Relaxed structures from a DFT study of an adatom of Si on free-standing monolayer 1T-HfS2

They can include metastable forms and reference structures, such as a clean host or a free molecule. Learned potentials proposed many of the starting structures, and made any amorphous part.

A slab (Hf36S72Si, charge -1, net moment 1 μB), relaxed in r2SCAN+rVV10:
109
Lattice="21.7999 0 0 -10.8999 18.8793 0 0 0 19" pbc="T T F"
S 19.961 1.06 7.437
S 10.901 16.757 7.434
S 1.848 1.064 7.457
S 5.469 1.067 7.544
S 16.335 1.069 7.541
S 0.006 4.186 7.522
S 3.66 4.202 7.536
S 18.145 4.202 7.53
S 9.095 13.608 7.545
S 12.712 13.61 7.541
S -7.273 16.792 7.531
S 7.284 16.791 7.523
S 9.085 1.057 7.574
S 12.717 1.056 7.566
S 7.272 4.197 7.58
S 10.901 4.199 7.58
S 14.532 4.198 7.573
S -1.814 7.336 7.555
S 1.822 7.335 7.556
S 5.46 7.338 7.571
S 9.089 7.339 7.582
S 12.715 7.34 7.582
S 16.345 7.34 7.565
S -3.634 10.489 7.561
S 0.003 10.487 7.555
S 3.64 10.487 7.56
S 7.275 10.484 7.565
S 10.903 10.484 7.577
S 14.53 10.485 7.566
S -5.453 13.64 7.563
S -1.817 13.638 7.56
S 1.821 13.637 7.559
S 5.459 13.639 7.556
S -3.637 16.787 7.561
S 0.001 16.787 7.564
S 3.642 16.786 7.554
Hf 0.001 -0.001 8.772
Hf 3.657 0.032 8.936
Hf 18.151 0.032 8.924
Hf 1.855 3.149 8.929
Hf 19.951 3.144 8.918
Hf 9.105 15.701 8.922
Hf 12.698 15.703 8.922
Hf 7.268 -0.001 9.009
Hf 10.903 0.002 9.006
Hf 5.456 3.15 9.017
Hf 9.085 3.144 9.019
Hf 12.719 3.144 9.016
Hf 16.349 3.15 9.008
Hf -3.625 6.29 8.997
Hf 0.001 6.267 8.99
Hf 3.633 6.291 9.002
Hf 7.267 6.292 9.018
Hf 10.902 6.291 9.026
Hf 14.536 6.292 9.012
Hf -5.449 9.438 9.001
Hf -1.814 9.433 8.993
Hf 1.819 9.432 8.994
Hf 5.453 9.438 9.002
Hf 9.084 9.437 9.018
Hf 12.72 9.437 9.015
Hf -7.261 12.591 9.003
Hf -3.634 12.589 8.998
Hf 0.003 12.587 8.997
Hf 3.639 12.589 8.994
Hf 7.265 12.588 9.001
Hf 10.903 12.578 9.014
Hf -5.469 15.744 9.001
Hf -1.82 15.738 9
Hf 1.824 15.737 8.996
Hf 5.473 15.745 8.995
Hf 3.637 18.877 9.001
S -0.002 2.08 10.411
S 3.609 2.084 10.429
S 14.545 2.091 10.45
S 18.193 2.083 10.42
S -1.815 5.212 10.415
S 1.815 5.216 10.416
S 16.362 5.239 10.443
S -3.625 8.386 10.439
S 0.001 8.375 10.426
S 3.629 8.389 10.443
S -5.446 11.541 10.441
S -1.815 11.535 10.43
S 1.82 11.536 10.431
S 5.449 11.542 10.437
S 9.083 11.546 10.449
S 12.721 11.545 10.447
S -7.294 14.698 10.423
S -3.643 14.688 10.433
S 0.004 14.683 10.435
S 3.648 14.69 10.428
S 7.295 14.699 10.419
S 10.901 14.709 10.423
S -9.1 17.835 10.413
S -5.473 17.842 10.423
S -1.817 17.826 10.447
S 1.824 17.825 10.44
S 5.479 17.844 10.417
S 9.097 17.837 10.405
S 7.262 2.092 10.459
S 10.904 2.09 10.455
S 5.443 5.241 10.454
S 9.082 5.242 10.46
S 12.725 5.241 10.459
S 7.262 8.393 10.454
S 10.903 8.394 10.463
S 14.541 8.391 10.452
Si 0.004 0.004 11.566

A slab (Hf36S72Si, charge -1, net moment 3 μB), relaxed in HSE06:
109
Lattice="21.8967 0 0 -10.9484 18.9631 0 0 0 19" pbc="T T F"
S 1.893 1.093 7.402
S 20.004 1.093 7.402
S 10.949 16.777 7.402
S 5.506 1.077 7.555
S 9.127 1.063 7.619
S 12.77 1.063 7.618
S 16.391 1.077 7.554
S 0 4.206 7.555
S 3.686 4.23 7.555
S 7.311 4.221 7.622
S 10.948 4.219 7.636
S 14.586 4.221 7.621
S 18.211 4.23 7.554
S -1.831 7.371 7.6
S 1.831 7.371 7.6
S 5.485 7.372 7.619
S 9.128 7.372 7.636
S 12.769 7.372 7.636
S 16.413 7.372 7.618
S -3.654 10.532 7.618
S 0 10.533 7.616
S 3.655 10.532 7.617
S 7.306 10.527 7.618
S 10.949 10.521 7.622
S 14.591 10.528 7.618
S -5.48 13.692 7.601
S -1.826 13.696 7.616
S 1.826 13.696 7.616
S 5.481 13.692 7.6
S 9.129 13.656 7.555
S 12.769 13.657 7.555
S -7.306 16.86 7.556
S -3.649 16.863 7.601
S 0 16.862 7.618
S 3.65 16.863 7.6
S 7.307 16.86 7.555
Hf 0 0 8.613
Hf 3.678 0.043 8.929
Hf 18.219 0.043 8.928
Hf 1.876 3.164 8.928
Hf 20.021 3.163 8.928
Hf 9.147 15.757 8.928
Hf 12.75 15.757 8.929
Hf 7.296 0.005 9.043
Hf 14.602 0.004 9.042
Hf 5.481 3.165 9.04
Hf 16.416 3.164 9.038
Hf 0 6.296 9.018
Hf 3.652 6.316 9.042
Hf 18.246 6.316 9.042
Hf -1.827 9.471 9.046
Hf 1.828 9.471 9.046
Hf -3.66 12.645 9.046
Hf 3.66 12.645 9.046
Hf 7.305 12.643 9.043
Hf 10.949 12.634 9.04
Hf 14.592 12.643 9.043
Hf -5.496 15.815 9.019
Hf -1.832 15.81 9.046
Hf 1.833 15.81 9.046
Hf 5.497 15.815 9.018
Hf 10.949 0.007 9.055
Hf 9.122 3.16 9.065
Hf 12.775 3.16 9.064
Hf 7.298 6.32 9.065
Hf 10.949 6.321 9.077
Hf 14.599 6.32 9.064
Hf 5.48 9.479 9.055
Hf 9.125 9.483 9.065
Hf 12.773 9.483 9.065
Hf 16.417 9.478 9.055
Hf 0 12.642 9.052
S 0 1.988 10.364
S 3.615 2.087 10.425
S 18.282 2.087 10.424
S -1.816 5.212 10.438
S 1.817 5.212 10.439
S -7.342 14.784 10.439
S 7.343 14.784 10.438
S 10.948 14.79 10.425
S -5.526 17.93 10.439
S 5.527 17.93 10.438
S -9.227 17.97 10.364
S 9.228 17.97 10.363
S 7.283 2.1 10.491
S 10.949 2.1 10.5
S 14.615 2.1 10.49
S 5.46 5.257 10.491
S 9.118 5.264 10.509
S 12.779 5.264 10.508
S 16.437 5.256 10.49
S -3.643 8.418 10.484
S 0 8.402 10.467
S 3.643 8.419 10.485
S 7.293 8.432 10.5
S 10.949 8.435 10.509
S 14.604 8.431 10.5
S -5.479 11.598 10.485
S -1.828 11.586 10.478
S 1.829 11.586 10.478
S 5.479 11.599 10.485
S 9.126 11.606 10.491
S 12.771 11.606 10.491
S -3.671 14.762 10.468
S 0.001 14.753 10.478
S 3.672 14.762 10.467
S -1.836 17.909 10.485
S 1.836 17.909 10.484
Si 0 0.002 11.598

A slab (Hf36S72Si, charge -2), relaxed in r2SCAN+rVV10:
109
Lattice="21.7999 0 0 -10.8999 18.8793 0 0 0 19" pbc="T T F"
S 10.889 4.189 7.428
S 14.523 4.202 7.447
S 9.053 7.361 7.449
S 12.717 7.357 7.429
S 5.432 1.041 7.497
S 9.094 1.026 7.47
S 12.759 1.007 7.52
S 7.242 4.199 7.467
S 16.408 7.329 7.521
S 5.404 7.356 7.528
S 7.234 10.525 7.53
S 10.885 10.511 7.47
S 14.559 10.493 7.472
S -5.428 13.627 7.503
S 12.715 13.656 7.5
S -7.275 16.786 7.524
S -3.615 16.766 7.501
S 1.757 1.038 7.605
S 3.593 4.197 7.557
S -1.802 7.312 7.643
S 1.764 7.324 7.626
S -3.596 10.472 7.551
S -0.001 10.477 7.606
S 3.608 10.505 7.591
S -1.79 13.62 7.552
S 1.827 13.643 7.606
S 5.441 13.691 7.628
S 9.063 13.672 7.562
S 0.034 16.759 7.55
S 3.668 16.784 7.643
S 10.88 16.84 7.606
S 16.432 0.983 7.665
S 18.265 4.159 7.667
S 19.933 1.079 7.807
S -0.104 4.149 7.755
S 7.256 16.894 7.756
Hf 10.904 6.292 8.848
Hf 7.266 0.009 8.921
Hf 10.917 0.012 8.949
Hf 5.419 3.139 8.938
Hf 9.079 3.149 8.876
Hf 12.73 3.146 8.887
Hf 16.344 3.151 8.909
Hf 7.261 6.286 8.901
Hf 14.541 6.283 8.887
Hf 9.088 9.45 8.903
Hf 12.713 9.444 8.877
Hf 10.892 12.618 8.942
Hf 14.526 12.583 8.924
Hf -5.454 15.736 8.934
Hf 3.62 0.009 8.984
Hf 1.76 3.131 9.035
Hf 3.618 6.274 9.004
Hf 1.809 9.425 9.043
Hf 5.449 9.441 8.981
Hf 16.349 9.42 8.95
Hf -3.633 12.579 8.971
Hf 0.006 12.584 9.029
Hf 3.644 12.602 9.044
Hf 7.276 12.611 9.008
Hf -1.809 15.738 8.97
Hf 12.704 15.741 8.986
Hf 1.838 15.756 9.05
Hf 9.07 15.791 9.039
Hf 14.581 0.041 9.057
Hf -0.027 6.246 9.125
Hf 18.155 6.233 9.058
Hf -1.826 9.412 9.05
Hf 5.479 15.782 9.126
Hf 21.782 0.011 9.155
Hf 18.235 0.082 9.393
Hf 19.948 3.047 9.397
S 7.291 2.1 10.345
S 10.88 2.123 10.337
S 9.094 5.249 10.315
S 12.688 5.262 10.31
S 10.902 8.38 10.316
S 14.502 8.396 10.338
S 12.728 11.517 10.348
S 3.707 2.075 10.423
S 14.44 2.155 10.415
S 5.482 5.237 10.386
S 16.253 5.298 10.415
S 3.655 8.385 10.446
S 7.291 8.377 10.364
S -5.465 11.537 10.38
S 5.466 11.522 10.448
S 9.106 11.514 10.39
S -1.835 11.552 10.449
S 10.957 14.633 10.427
S -7.241 14.664 10.379
S -3.638 14.688 10.391
S -0.021 14.694 10.449
S -5.418 17.821 10.377
S -1.823 17.846 10.378
S 1.855 5.239 10.501
S -3.674 8.41 10.452
S -0.001 8.411 10.508
S 1.815 11.539 10.474
S 3.615 14.677 10.509
S 7.291 14.656 10.505
S -8.998 17.783 10.47
S 1.781 17.858 10.451
S -1.849 5.299 10.625
S 5.387 17.834 10.624
S 0.269 2.029 10.68
S 17.784 2.322 10.668
S 9.278 17.638 10.681
Si 19.53 1.307 11.572

A slab (Hf36S72Si, charge -2), relaxed in r2SCAN+rVV10:
109
Lattice="21.7999 0 0 -10.8999 18.8793 0 0 0 19" pbc="T T F"
S 3.646 4.199 7.45
S 7.282 4.187 7.437
S 5.454 7.353 7.438
S 5.413 1.004 7.523
S 9.076 1.023 7.478
S 12.737 1.038 7.505
S 10.927 4.197 7.478
S 1.763 7.324 7.524
S 9.117 7.357 7.461
S 12.764 7.352 7.539
S 3.612 10.489 7.48
S 7.285 10.506 7.48
S 10.935 10.52 7.54
S 1.798 13.624 7.51
S 5.456 13.653 7.508
S -0.014 16.764 7.509
S 3.646 16.784 7.531
S 16.41 1.035 7.607
S 14.574 4.194 7.564
S -1.83 7.308 7.644
S 16.403 7.321 7.631
S -3.63 10.473 7.61
S -0.034 10.468 7.556
S 14.561 10.5 7.599
S -5.458 13.639 7.61
S -1.839 13.617 7.557
S 9.106 13.668 7.568
S 12.728 13.686 7.633
S -7.298 16.779 7.644
S -3.664 16.755 7.556
S 7.29 16.835 7.611
S 1.74 0.98 7.658
S 18.27 4.149 7.75
S -0.094 4.155 7.661
S 20.032 1.072 7.795
S 10.913 16.886 7.753
Hf 10.904 0.006 8.93
Hf 1.824 3.145 8.91
Hf 5.437 3.141 8.893
Hf 9.09 3.146 8.886
Hf 12.75 3.137 8.947
Hf 3.627 6.278 8.893
Hf 7.263 6.287 8.858
Hf 10.906 6.283 8.914
Hf 5.457 9.44 8.887
Hf 9.08 9.446 8.915
Hf 3.645 12.579 8.931
Hf 1.824 15.732 8.942
Hf 7.253 0.009 8.955
Hf 14.549 0.006 8.991
Hf 16.408 3.129 9.036
Hf 14.552 6.272 9.013
Hf -5.438 9.422 9.049
Hf 1.822 9.416 8.955
Hf 12.721 9.438 8.992
Hf -7.273 12.599 9.049
Hf -3.635 12.581 9.033
Hf 0.004 12.575 8.977
Hf 7.279 12.615 8.95
Hf 10.894 12.607 9.015
Hf -1.82 15.734 8.976
Hf 5.466 15.738 8.993
Hf 9.101 15.786 9.047
Hf 3.589 0.039 9.056
Hf -3.603 6.242 9.125
Hf 0.013 6.229 9.058
Hf -1.803 9.408 9.054
Hf -9.11 15.779 9.127
Hf -5.468 15.754 9.054
Hf 18.185 0.009 9.152
Hf 21.733 0.076 9.377
Hf 20.019 3.043 9.379
S 7.286 2.119 10.344
S 9.074 5.244 10.327
S 5.478 5.256 10.318
S 3.665 8.39 10.345
S 7.266 8.376 10.328
S 3.726 2.15 10.418
S 10.879 2.096 10.355
S 14.465 2.073 10.429
S 12.689 5.233 10.397
S 1.911 5.288 10.417
S 10.879 8.374 10.375
S 1.834 11.532 10.385
S 5.441 11.513 10.357
S 9.064 11.513 10.399
S 7.214 14.632 10.434
S 0.008 14.684 10.398
S 3.611 14.661 10.387
S -1.809 17.841 10.385
S 1.789 17.817 10.386
S 16.317 5.234 10.505
S -3.628 8.405 10.511
S 0.042 8.402 10.455
S 14.516 8.382 10.455
S -5.444 11.536 10.48
S -1.796 11.547 10.454
S 12.704 11.521 10.456
S -7.247 14.675 10.512
S -3.61 14.691 10.453
S 10.879 14.655 10.511
S 5.372 17.783 10.474
S -5.415 17.855 10.454
S -1.78 5.286 10.621
S -9.023 17.835 10.62
S 17.906 2.029 10.681
S 0.379 2.31 10.665
S 8.893 17.64 10.683
Si 20.427 1.295 11.563

A slab (Hf36S72Si, charge -2), relaxed in r2SCAN+rVV10:
109
Lattice="21.7999 0 0 -10.8999 18.8793 0 0 0 19" pbc="T T F"
S 1.846 1.061 7.446
S 19.962 1.061 7.443
S 10.903 16.755 7.437
S 5.466 1.065 7.536
S 16.341 1.064 7.532
S 0.004 4.186 7.522
S 3.658 4.2 7.529
S 18.15 4.199 7.526
S 9.095 13.612 7.536
S 12.711 13.613 7.537
S -7.274 16.789 7.53
S 7.281 16.788 7.525
S 9.087 1.054 7.563
S 12.72 1.054 7.561
S 7.272 4.196 7.572
S 10.903 4.197 7.57
S 14.535 4.196 7.569
S -1.813 7.334 7.551
S 1.821 7.335 7.553
S 5.46 7.338 7.563
S 9.089 7.339 7.574
S 12.718 7.34 7.572
S 16.348 7.339 7.561
S -3.633 10.487 7.56
S 0.004 10.485 7.553
S 3.64 10.486 7.56
S 7.276 10.484 7.561
S 10.904 10.485 7.573
S 14.531 10.485 7.56
S -5.453 13.639 7.556
S -1.816 13.636 7.557
S 1.823 13.636 7.555
S 5.46 13.638 7.554
S -3.637 16.785 7.554
S 0.003 16.785 7.561
S 3.644 16.784 7.55
Hf 0.003 -0.002 8.785
Hf 3.649 0.031 8.934
Hf 18.16 0.029 8.932
Hf 1.851 3.141 8.929
Hf 19.957 3.139 8.928
Hf 9.108 15.707 8.928
Hf 12.697 15.707 8.929
Hf 7.264 -0.002 9.002
Hf 10.905 0.002 9.001
Hf 14.545 -0.001 8.999
Hf 5.452 3.147 9.008
Hf 9.086 3.143 9.011
Hf 12.724 3.143 9.009
Hf 16.357 3.145 9.004
Hf -3.624 6.284 8.997
Hf 0.003 6.263 8.991
Hf 3.632 6.286 8.999
Hf 7.268 6.291 9.011
Hf 10.904 6.29 9.018
Hf 14.54 6.289 9.007
Hf -5.448 9.436 9
Hf -1.814 9.429 8.994
Hf 1.82 9.429 8.995
Hf 5.456 9.437 9
Hf 9.086 9.439 9.011
Hf 12.721 9.438 9.011
Hf -7.264 12.591 9.001
Hf -3.636 12.588 8.997
Hf 0.004 12.585 8.997
Hf 3.643 12.589 8.996
Hf 7.271 12.592 9
Hf 10.903 12.583 9.01
Hf -5.47 15.745 8.998
Hf -1.82 15.738 8.998
Hf 1.828 15.738 8.996
Hf 5.478 15.746 8.994
S 0.002 2.083 10.419
S 3.615 2.085 10.426
S 10.905 2.09 10.448
S 14.546 2.091 10.45
S 18.192 2.084 10.424
S -1.812 5.213 10.42
S 1.818 5.214 10.422
S 5.445 5.239 10.45
S 16.362 5.238 10.447
S -3.625 8.386 10.442
S 0.003 8.374 10.427
S 3.632 8.387 10.443
S 7.265 8.391 10.45
S 14.543 8.39 10.448
S -5.445 11.54 10.441
S -1.814 11.534 10.433
S 1.822 11.535 10.433
S 5.452 11.541 10.441
S 9.086 11.544 10.449
S 12.721 11.544 10.449
S -7.29 14.697 10.427
S -3.641 14.688 10.431
S 0.005 14.683 10.435
S 3.649 14.689 10.428
S 7.296 14.698 10.426
S 10.903 14.705 10.426
S -9.092 17.834 10.42
S -5.472 17.843 10.425
S -1.816 17.826 10.442
S 1.825 17.826 10.441
S 5.479 17.842 10.422
S 9.098 17.835 10.418
S 7.263 2.092 10.453
S 9.084 5.24 10.457
S 12.726 5.24 10.455
S 10.904 8.392 10.46
Si 0.002 0.003 11.563

A slab (Hf36S72Si, charge -2, net moment 2 μB), relaxed in r2SCAN+rVV10:
109
Lattice="21.7999 0 0 -10.8999 18.8793 0 0 0 19" pbc="T T F"
S 9.086 1.032 7.246
S -0.013 4.178 7.239
S 3.629 4.179 7.217
S 7.264 4.178 7.206
S 10.907 4.179 7.206
S 14.542 4.179 7.22
S 18.183 4.178 7.24
S -1.815 7.348 7.19
S 1.816 7.35 7.183
S 5.452 7.35 7.187
S 16.355 7.35 7.185
S 9.086 7.351 7.191
S 12.719 7.35 7.189
S -3.634 10.509 7.201
S 0.005 10.509 7.2
S 3.638 10.518 7.215
S 7.273 10.524 7.238
S 10.899 10.524 7.239
S 14.533 10.519 7.217
S -1.815 13.651 7.233
S 1.803 1.01 7.317
S 5.424 1.021 7.274
S 12.746 1.022 7.274
S 16.368 1.011 7.318
S -5.462 13.655 7.261
S 1.833 13.655 7.259
S 5.463 13.674 7.313
S 12.708 13.675 7.315
S -7.309 16.778 7.345
S -3.645 16.78 7.268
S 0.016 16.781 7.268
S 3.679 16.779 7.343
S 19.986 1.017 7.402
S 9.086 13.795 7.49
S 7.379 16.723 7.584
S 10.792 16.723 7.585
Hf 0.007 6.294 8.634
Hf 3.632 6.285 8.621
Hf 7.265 6.291 8.62
Hf 10.905 6.292 8.621
Hf 14.538 6.286 8.623
Hf 18.164 6.293 8.635
Hf -5.452 9.44 8.636
Hf -1.815 9.44 8.627
Hf 1.824 9.44 8.635
Hf 5.453 9.445 8.642
Hf 12.718 9.446 8.644
Hf 7.261 0.002 8.7
Hf 10.909 0.002 8.701
Hf 1.802 3.139 8.692
Hf 5.444 3.144 8.664
Hf 9.085 3.145 8.655
Hf 12.726 3.145 8.666
Hf 16.368 3.14 8.694
Hf 9.085 9.442 8.655
Hf -3.635 12.589 8.666
Hf 0.006 12.589 8.665
Hf 3.651 12.588 8.709
Hf 7.292 12.606 8.731
Hf 10.879 12.606 8.732
Hf 14.52 12.588 8.712
Hf -5.461 15.733 8.729
Hf -1.815 15.738 8.693
Hf 1.831 15.732 8.727
Hf 0.015 0.008 8.831
Hf 3.617 0 8.78
Hf 14.552 0 8.78
Hf 18.155 0.009 8.829
Hf -1.814 3.163 8.757
Hf 5.473 15.737 8.84
Hf 12.697 15.737 8.842
Hf 9.085 15.793 9.361
S 7.273 2.112 10.114
S 10.897 2.112 10.114
S -1.814 5.309 10.113
S 1.826 5.285 10.086
S 5.453 5.258 10.077
S 9.085 5.252 10.07
S 12.718 5.258 10.079
S 16.345 5.285 10.088
S -3.629 8.399 10.069
S 0 8.399 10.068
S 3.63 8.382 10.068
S 7.263 8.371 10.076
S 10.907 8.371 10.077
S 14.541 8.382 10.07
S -5.429 11.512 10.105
S -1.814 11.523 10.089
S 1.801 11.512 10.104
S 5.424 11.481 10.132
S 12.746 11.481 10.134
S -3.616 14.665 10.132
S -0.013 14.665 10.132
S -1.814 17.828 10.137
S 3.646 2.135 10.151
S 14.524 2.134 10.152
S 0.035 2.22 10.204
S 18.137 2.217 10.204
S 9.085 11.473 10.157
S -7.209 14.645 10.199
S 3.579 14.645 10.196
S -5.424 17.827 10.173
S 1.795 17.827 10.173
S 7.093 14.518 10.341
S 11.076 14.519 10.343
S -9.053 17.848 10.285
S 5.425 17.847 10.282
Si 9.088 18.255 10.687
S 9.08 16.549 11.817

A slab (Hf36S72Si, charge +1, net moment 1 μB), relaxed in HSE06:
109
Lattice="21.8967 0 0 -10.9484 18.9631 0 0 0 19" pbc="T T F"
S 16.351 1.093 7.413
S 20.139 1.092 7.409
S 7.298 16.774 7.414
S 1.876 1.085 7.579
S 12.723 1.087 7.592
S 0.053 4.242 7.579
S 3.671 4.226 7.647
S 14.542 4.242 7.59
S 18.246 4.197 7.568
S -1.819 7.379 7.63
S 16.413 7.377 7.635
S 5.478 13.635 7.594
S 9.12 13.633 7.593
S 1.827 13.689 7.639
S 12.771 13.686 7.637
S -7.293 16.859 7.63
S -0.004 16.861 7.638
S 3.664 16.864 7.577
S 10.933 16.862 7.569
S 5.485 1.065 7.651
S 9.117 1.066 7.657
S 7.302 4.224 7.676
S 10.93 4.226 7.66
S 1.84 7.379 7.651
S 5.484 7.372 7.676
S 9.118 7.372 7.682
S 12.758 7.377 7.662
S -3.651 10.537 7.655
S 0.005 10.534 7.654
S 3.657 10.523 7.658
S 7.301 10.513 7.661
S 10.943 10.521 7.663
S 14.592 10.532 7.658
S -5.473 13.693 7.655
S -1.825 13.695 7.656
S -3.648 16.86 7.654
Hf 18.245 -0.001 8.566
Hf 0.066 0.048 8.917
Hf 14.532 0.048 8.927
Hf -1.75 3.193 8.917
Hf 16.349 3.193 8.922
Hf 5.483 15.723 8.929
Hf 9.115 15.722 8.925
Hf 18.248 6.316 9.038
Hf 1.829 15.805 9.047
Hf 12.769 15.805 9.039
Hf 7.299 0 9.088
Hf 1.861 3.181 9.063
Hf 5.485 3.163 9.1
Hf 9.113 3.163 9.108
Hf 12.738 3.181 9.078
Hf 0.007 6.343 9.065
Hf 3.657 6.329 9.101
Hf 7.299 6.321 9.125
Hf 10.941 6.329 9.112
Hf 14.592 6.343 9.077
Hf -5.472 9.484 9.082
Hf -1.827 9.484 9.079
Hf 1.825 9.482 9.089
Hf 5.472 9.471 9.109
Hf 9.127 9.471 9.113
Hf 12.774 9.482 9.097
Hf -7.296 12.643 9.083
Hf -3.649 12.642 9.095
Hf -0.003 12.643 9.083
Hf 3.634 12.626 9.078
Hf 7.299 12.601 9.08
Hf 10.964 12.626 9.079
Hf -5.473 15.799 9.079
Hf -1.825 15.799 9.082
Hf -7.277 18.958 9.066
Hf -0.022 18.958 9.077
S 18.249 1.983 10.333
S 5.583 17.973 10.339
S 9.018 17.974 10.334
S -0.039 2.085 10.42
S 14.641 2.084 10.43
S -1.829 5.206 10.441
S 16.432 5.206 10.446
S 7.301 14.797 10.432
S 10.9 14.787 10.449
S -9.179 17.937 10.442
S 3.632 2.1 10.506
S 7.296 2.1 10.537
S 10.964 2.1 10.518
S 1.81 5.256 10.506
S 5.466 5.262 10.542
S 9.128 5.263 10.549
S 12.789 5.257 10.52
S -3.648 8.394 10.499
S -0.007 8.417 10.515
S 3.642 8.429 10.537
S 7.298 8.434 10.549
S 10.955 8.431 10.546
S 14.607 8.419 10.523
S -5.477 11.586 10.52
S -1.821 11.585 10.519
S 1.828 11.597 10.521
S 5.475 11.605 10.52
S 9.123 11.607 10.522
S 12.77 11.6 10.524
S -7.327 14.767 10.5
S -3.65 14.754 10.519
S 0.027 14.765 10.504
S 3.699 14.785 10.453
S -5.487 17.909 10.515
S -1.815 17.908 10.52
S 1.881 17.935 10.451
Si 18.251 0.004 11.591

A slab (Hf36S72Si), relaxed in HSE06:
109
Lattice="21.8967 0 0 -10.9484 18.9631 0 0 0 19" pbc="T T F"
S 16.421 1.056 7.447
S 20.082 1.058 7.448
S 7.301 16.852 7.447
S 1.84 1.074 7.514
S 5.477 1.063 7.533
S 9.126 1.063 7.532
S 12.763 1.073 7.513
S 0.026 4.216 7.514
S 3.654 4.216 7.545
S 7.3 4.219 7.549
S 10.947 4.216 7.542
S 14.577 4.216 7.511
S 18.25 4.2 7.491
S -1.821 7.368 7.516
S 1.835 7.371 7.533
S 5.48 7.372 7.55
S 9.12 7.372 7.548
S 12.767 7.372 7.53
S 16.424 7.368 7.514
S -3.646 10.533 7.51
S 0.008 10.533 7.516
S 3.659 10.531 7.533
S 7.3 10.533 7.543
S 10.943 10.53 7.53
S 14.596 10.533 7.514
S -5.474 13.698 7.51
S -1.818 13.698 7.511
S 1.836 13.7 7.517
S 5.487 13.676 7.514
S 9.116 13.675 7.512
S 12.769 13.699 7.514
S -7.302 16.862 7.515
S -3.646 16.863 7.516
S 0.01 16.862 7.517
S 3.666 16.865 7.493
S 10.938 16.864 7.49
Hf 0.011 0.027 8.891
Hf 14.593 0.03 8.89
Hf 18.253 0.002 8.853
Hf -1.795 3.155 8.891
Hf 16.399 3.154 8.889
Hf 18.249 6.306 8.95
Hf -5.471 9.48 8.943
Hf -1.823 9.48 8.944
Hf -7.298 12.645 8.943
Hf -3.647 12.643 8.942
Hf 0.005 12.645 8.945
Hf -5.474 15.804 8.944
Hf -1.819 15.804 8.945
Hf 5.499 15.782 8.892
Hf 9.108 15.784 8.889
Hf 12.761 15.811 8.949
Hf 7.301 0 8.956
Hf 1.835 3.166 8.979
Hf 5.479 3.159 8.978
Hf 9.124 3.16 8.977
Hf 12.768 3.167 8.975
Hf -0.004 6.324 8.959
Hf 3.651 6.324 8.978
Hf 7.301 6.322 8.991
Hf 10.951 6.325 8.975
Hf 14.606 6.324 8.956
Hf 1.827 9.483 8.957
Hf 5.474 9.481 8.978
Hf 9.129 9.481 8.976
Hf 12.776 9.483 8.954
Hf 3.648 12.647 8.96
Hf 7.303 12.633 8.977
Hf 10.956 12.647 8.956
Hf 1.843 15.812 8.952
Hf -7.298 18.957 8.958
Hf 0.004 18.958 8.959
S -0.019 2.095 10.382
S 3.646 2.099 10.404
S 7.301 2.099 10.407
S 10.957 2.101 10.402
S 14.621 2.097 10.381
S 18.247 2.148 10.399
S -1.823 5.249 10.368
S 1.817 5.268 10.404
S 5.472 5.266 10.415
S 9.131 5.266 10.414
S 12.785 5.268 10.401
S 16.423 5.25 10.366
S -3.647 8.421 10.374
S -0.004 8.43 10.387
S 3.645 8.433 10.408
S 7.302 8.434 10.415
S 10.958 8.433 10.405
S 14.606 8.431 10.385
S -5.471 11.59 10.374
S -1.823 11.59 10.375
S 1.823 11.594 10.388
S 5.474 11.597 10.403
S 9.131 11.597 10.402
S 12.78 11.593 10.385
S -3.647 14.749 10.374
S -7.304 14.754 10.374
S 0.01 14.755 10.376
S 3.67 14.76 10.369
S 7.302 14.773 10.382
S 10.935 14.758 10.367
S -9.138 17.919 10.367
S -5.474 17.904 10.387
S -1.82 17.905 10.387
S 1.845 17.922 10.368
S 5.447 17.894 10.398
S 9.16 17.888 10.399
Si 18.246 0 11.553
